First-principles data

A surface O atom (bonded to 3 Zn; 2.7 Å below the adsorbate-free surface's top heavy atom) beside intact adsorbed SiMe2(NMe2)2 on fluorinated wurtzite ZnO(10-10) with 11.9 F per nm² (at a coverage of 0.75/nm²) was studied in HSE06 ΔSCF on r2SCAN+rVV10 geometries (remark: its lab check passed, but had no case like this; the surface is metastable, as it has a lower form; a bond of the surface opens), where its core-level O 1s binding energy (from the vacuum level of the adsorbate-free surface, calibrated to one measured line) equals 536.54 eV and its core-level O 1s binding-energy shift (relative to the substrate's own line) equals -0.71 eV.
An O atom (bonded to H and P; one of 2 alike) of intact adsorbed BuPO3H2 on clean Cu(111) surface (at a coverage of 0.67/nm²) was studied in r2SCAN ΔSCF on r2SCAN+rVV10 geometries (remark: its lab check passed, but had no case like this), where its core-level O 1s binding energy (from the Fermi level, calibrated to one measured line) equals 533.04 eV.
Within r2SCAN ΔSCF on r2SCAN+rVV10 geometries, a surface O atom (bonded to H and Ta, and to Ti of the adsorbate; donating an H bond to O; 1.1 Å below the adsorbate-free surface's top heavy atom) beside the adsorbed product of the step O-H* + Ti(OiPr)4 → O-Ti(OiPr)3* + iPrOH on amorphous Ta2O5 bearing 4.7 OH groups per square nanometer (at a coverage of 0.79/nm²) (remark: its lab check passed, but had no case like this; one small patch, and a learned potential made the glass; the surface is metastable, as it has a lower form; the product may have lower forms) is found to have a core-level O 1s binding energy (from the vacuum level of the adsorbate-free surface, calibrated to one measured line) of 535.99 eV, a core-level O 1s binding-energy shift (relative to the substrate's own line) of 0.75 eV, an initial-state part of the O 1s shift (relative to the substrate's own line) of -0.04 eV and a final-state (screening) part of the O 1s shift (relative to the substrate's own line) of 0.79 eV.
A surface O atom (bonded to H and In, and to Al of the adsorbate; 0.3 Å above the adsorbate-free surface's top heavy atom) beside the adsorbed product of the step O-AlEt2* + H2O → O-AlEt(OH)* + C2H6 (earlier: AlEt3 monomer binds at O-H and loses Et as C2H6) on amorphous InGaZnO4 bearing 6.9 OH groups per square nanometer (at a coverage of 0.86/nm²) was studied in r2SCAN ΔSCF on r2SCAN+rVV10 geometries (remark: its lab check passed, but had no case like this; one small patch, and a learned potential made the glass; the surface is metastable, as it has a lower form; the product may have lower forms), where its core-level O 1s binding energy (from the vacuum level of the adsorbate-free surface, calibrated to one measured line) equals 536.95 eV, its core-level O 1s binding-energy shift (relative to the substrate's own line) equals 2.41 eV, its initial-state part of the O 1s shift (relative to the substrate's own line) equals 0.63 eV and its final-state (screening) part of the O 1s shift (relative to the substrate's own line) equals 1.78 eV.
A surface O atom (bonded to H and Sn, and to Al of the adsorbate; donating an H bond to O; 0.1 Å above the adsorbate-free surface's top heavy atom) beside the adsorbed product of the step O-H* + AlMe3 → O-AlMe2* + CH4 on SnO2(110) (rutile), hydroxylated, with 4.7 terminal OH/nm² and 4.7 bridging OH/nm² (at a coverage of 0.78/nm²) was studied in r2SCAN ΔSCF on r2SCAN+rVV10 geometries (remark: its lab check passed, but had no case like this; the product may have lower forms), where its core-level O 1s binding energy (from the vacuum level of the adsorbate-free surface, calibrated to one measured line) equals 537.51 eV, its core-level O 1s binding-energy shift (relative to the substrate's own line) equals 1.51 eV, its initial-state part of the O 1s shift (relative to the substrate's own line) equals 0.33 eV and its final-state (screening) part of the O 1s shift (relative to the substrate's own line) equals 1.18 eV.
An added O atom (bonded to 3 W at 1.99 to 2.13 Å; 1.2 Å outside the electrode's outer plane) at interstitial O (1.2 Å outside the electrode's outer plane) in a stack of amorphous SiO2 between W(110) electrodes with 1.8 more O per nm² was studied in LAK ΔSCF on r2SCAN geometries (remark: atoms' shifts narrowly missed their lab check; one small model of the interface; the stack has a lower, rebuilt form; the oxide's binding energies are probably too high), where its core-level O 1s binding energy (from the Fermi level, calibrated to one measured line) equals 530.33 eV.
Within HSE06 ΔSCF on r2SCAN+rVV10 geometries, an O atom (bonded to 2 H, and to Hf of the surface; donating an H bond to F) of intact adsorbed H2O on amorphous HfO2 with 6.7 F atoms/nm² (at a coverage of 0.84/nm²) (remark: its lab check passed, but had no case like this; one small patch, and a learned potential made the glass; the surface is metastable, as it has a lower form; a bond of the surface opens) is found to have a core-level O 1s binding energy (from the vacuum level of the adsorbate-free surface, calibrated to one measured line) of 540.12 eV and a core-level O 1s binding-energy shift (relative to the substrate's own line) of 4.49 eV.
Within r2SCAN ΔSCF on r2SCAN+rVV10 geometries, an O atom (in C12H21O5Ti; bonded to O and C; one of 2 alike) of the adsorbed product of the step O-Ti(C5Me5)(OMe)2* + O3 → O-Ti(OMe)2(C5Me5O3)* (earlier: Ti(C5Me5)(OMe)3 binds at O-H and loses OMe as MeOH) on low-cristobalite SiO2 (101) facet terminated by single silanols at 4.9/nm² (at a coverage of 0.61/nm²) (remark: its lab check passed, but had no case like this; the product may have lower forms; less sure, as electrons probably drifted into a level that the hole pulls down) is found to have a core-level O 1s binding energy (from the vacuum level of the adsorbate-free surface, calibrated to one measured line) of 538.81 eV, a core-level O 1s binding-energy shift (relative to the substrate's own line) of 0.84 eV and a final-state (screening) part of the O 1s shift (relative to the substrate's own line) of -0.74 eV.
An added O atom (bonded to 5 Ti at 2.09 to 2.22 Å; 2.3 Å into the electrode from the electrode's outer plane) at interstitial O (2.3 Å into the electrode from the electrode's outer plane) in a stack of (010)-oriented monoclinic HfO2 between two (001)-oriented TiN electrodes was studied in r2SCAN ΔSCF (remark: atoms' shifts narrowly missed their lab check; one small model of the interface; the stack has a lower, rebuilt form; includes a wider rearrangement of the stack; atoms move off their sites), where its core-level O 1s binding energy (from the Fermi level, calibrated to one measured line) equals 530.97 eV.
Within HSE06 ΔSCF on r2SCAN+rVV10 geometries, a surface O atom (bonded to H and Zr, and to Hf of the adsorbate; 0.2 Å above the adsorbate-free surface's top heavy atom) beside intact adsorbed Hf(NMe2)4 on hydroxylated monoclinic ZrO2(-111) surface (4.5 bridging OH/nm²) (at a coverage of 0.75/nm²) (remark: its lab check passed, but had no case like this; a bond of the surface opens) is found to have a core-level O 1s binding energy (from the vacuum level of the adsorbate-free surface, calibrated to one measured line) of 536.33 eV and a core-level O 1s binding-energy shift (relative to the substrate's own line) of 1.70 eV.
Within LAK ΔSCF on r2SCAN geometries, an O atom (bonded to 1 Al at 2.01 Å, 1 Ti at 2.03 Å and 2 Hf at 2.09 to 2.12 Å; 2.4 Å from the defect's centre; 1.5 Å into the monoclinic HfO2(001) from the electrode's outer plane) at interstitial H (1.8 Å into the monoclinic HfO2(001) from the electrode's outer plane) in a stack of Ti3AlC(001)/m-HfO2(001)/Ti3AlC(001) MIM structure (remark: atoms' shifts narrowly missed their lab check; one small model of the interface; the stack's own moments are left out; the oxide's binding energies are probably too high) is found to have a core-level O 1s binding energy (from the Fermi level, calibrated to one measured line) of 531.21 eV.
An O atom (bonded to C) of intact adsorbed tricarbonyl(1,3-cyclohexadiene)ruthenium on clean W(110) surface (at a coverage of 0.88/nm²) was studied in RPBE ΔSCF on r2SCAN+rVV10 geometries (remark: its lab check passed, but had no case like this; partly dissociated, with a bond stretched by over 18%; a charge-transfer final state, so the main line may lie higher), where its core-level O 1s binding energy (from the Fermi level, calibrated to one measured line) equals 532.47 eV.